When ZrTi$_{2}$Mo (P4/mmm) is calculated with r2SCAN+D3(BJ), the density of states within about 0.4 eV of the Fermi energy is 1.373 states/eV per atom.
When the neutral manganese vacancy in CrMnRuSb (F-43m) (32-atom cell) is calculated with hybrid DFT (HSE06), the density of states within about 0.4 eV of the Fermi energy is 0.197 states/eV per atom, the spin polarisation near the Fermi level is 54.59 %, the net magnetic moment of the simulation cell (spin only) is 57.49 μ_B and the largest local magnetic moment (spin contribution) is 4.327 μ_B.